crystal	space group	case	functional	remark	result
TiTaPtAl5	Pmm2	-	DFT-r2SCAN	-	electronic density of states near the Fermi level (within about 0.2 eV) 0.458 states/eV per atom
TiNi5Sb	P4/mmm	-	DFT-HSE06	-	electronic density of states near the Fermi level (within about 0.2 eV) 0.304 states/eV per atom
V3WSi2	Fmm2	-	HSE12s	-	electronic density of states near the Fermi level (within about 0.2 eV) 0.413 states/eV per atom
Ti2MoAl	Ama2	-	r²SCAN+SOC	-	electronic density of states near the Fermi level (within about 0.2 eV) 1.290 states/eV per atom
ZrTiSi	P4/nmm	-	DFT (LDA)	-	electronic density of states near the Fermi level (within about 0.2 eV) 0.883 states/eV per atom
Hf2AuNi	Amm2	-	MS0	-	electronic density of states near the Fermi level (within about 0.2 eV) 0.825 states/eV per atom; avg. Fermi velocity v_F 2.797 10⁵ m/s
Ru2Al3	I4/mmm	-4.5% biaxial strain parallel to (110)	DFT-PBEsol	-	electronic density of states near the Fermi level (within about 0.2 eV) 0.250 states/eV per atom; E_strain 78.27 meV/atom; avg. in-plane stress (+ = tension) -23.04 GPa
Th2NBiO	P3m1	-	DFT-HSE06	-	electronic density of states near the Fermi level (within about 0.2 eV) 0.080 states/eV per atom
Rh2PdZn3	P4/mmm	+0.5% biaxial strain parallel to (100)	vdW-DF2	-	electronic density of states near the Fermi level (within about 0.2 eV) 0.470 states/eV per atom; E_strain 0.242 meV/atom; avg. in-plane stress (+ = tension) 0.681 GPa
NbGa	Cmcm	-	DFT (LDA)	-	electronic density of states near the Fermi level (within about 0.2 eV) 0.265 states/eV per atom; avg. Fermi velocity v_F 4.315 10⁵ m/s
TaTiMoRh	P4mm	-	DFT-HSE06	-	electronic density of states near the Fermi level (within about 0.2 eV) 0.303 states/eV per atom; avg. Fermi velocity v_F 3.307 10⁵ m/s
Co2GaGe	Fm-3m	(001)-plane biaxial strain: +4.5%, cell clamped out of plane	DFT-PBEsol	-	electronic density of states near the Fermi level (within about 0.2 eV) 0.455 states/eV per atom; avg. Fermi velocity v_F 4.362 10⁵ m/s; DOS spin polarization near E_F 26.87 %; maximum site-projected spin moment 0.678 μB; E_strain 54.33 meV/atom; avg. in-plane stress (+ = tension) 14.86 GPa
RhPt4Al5	P4/m	-	DFT-HSE06	doubtful	electronic density of states near the Fermi level (within about 0.2 eV) 0.231 states/eV per atom
Ta2NbRu	P4/mmm	-	HSEsol+SOC	-	electronic density of states near the Fermi level (within about 0.2 eV) 0.375 states/eV per atom; avg. Fermi velocity v_F 6.788 10⁵ m/s
BaSrMg4	Imm2	on the lattice of BaSrAl4	DFT-HSE06	-	electronic density of states near the Fermi level (within about 0.2 eV) 0.608 states/eV per atom
V3Pd2	I4/mmm	-	DFT-r2SCAN	-	electronic density of states near the Fermi level (within about 0.2 eV) 0.838 states/eV per atom